Calculated properties

Formula & System & Method & Remark & Minimum In–O bond length [Å] & Longest In-O bond distance [Å] & In(surface)-F(adsorbate) bond distance [Å] \\
\hline
clean bixbyite In$_{2}$O$_{3}$(111) surface & surface In atom (bonded to 5 O, and to F of the adsorbate; 1.2 Å below the adsorbate-free surface's top heavy atom; one of 4 alike) beside reacted ClF3 (split into ClF2 (on In and O) and F (on In)), areal coverage of 0.56 per square nanometer & r²SCAN+rVV10 & other products may be lower & 2.13 & 2.26 & 2.10 \\